Task: estimate the r2SCAN result for an unsupported (100) film with a thickness of 0.64 nm, made of titanium(III) nitride (TiN) (Fm-3m) (3 atomic layers thick, top surface covered by an ordered nitrogen overlayer at 5.6 atoms nm⁻²) (remark: the adsorbed layer is unstable against desorbing as molecules).
Answer: N height above the topmost atom of the film 1.01 Å and shortest distance from adsorbed N to N 1.40 Å

Q: What does r2SCAN give for a free-standing 1.13 nm thick (110) film of MoSi2 (I4/mmm) (5 atomic layers, with 5.6 N atoms/nm² adsorbed in an ordered layer on the top face)?
A: The N height above the topmost atom of the film is 0.93 Å and the minimum distance between adsorbed N and its nearest Si neighbor is 1.72 Å.

Task: estimate the r2SCAN result for an unsupported (111) film with a thickness of 0.78 nm, made of ruthenium monoaluminide (RuAl) (Pm-3m) (9 atomic layers, Al-terminated on both sides, ordered N adlayer of 6.5 atoms/nm² on the top surface) (remark: the adsorbed layer is unstable against desorbing as molecules).
Answer: N height above the topmost atom of the film 0.33 Å, minimum distance between adsorbed N and its nearest Ru neighbor 1.90 Å and minimum distance between adsorbed N and its nearest Al neighbor 2.14 Å

Task: estimate the r2SCAN result for an unsupported (111) film with a thickness of 1.11 nm, made of iridium (Ir) (Fm-3m) (5 atomic layers thick, top surface covered by an ordered nitrogen overlayer at 7.8 atoms nm⁻²) (remark: the adsorbed layer is unstable against desorbing as molecules).
Answer: N height above the topmost atom of the film 1.15 Å and minimum distance between adsorbed N and its nearest Ir neighbor 1.92 Å

Task: estimate the r2SCAN result for an unsupported (110) film with a thickness of 0.61 nm, made of nickel monoaluminide (NiAl) (Pm-3m) (3 atomic layers thick, top surface covered by an ordered nitrogen overlayer at 8.6 atoms nm⁻²) (remark: the adsorbed layer is unstable against desorbing as molecules).
Answer: N height above the topmost atom of the film 0.60 Å, minimum distance between adsorbed N and its nearest Al neighbor 1.78 Å and minimum distance between adsorbed N and its nearest Ni neighbor 1.79 Å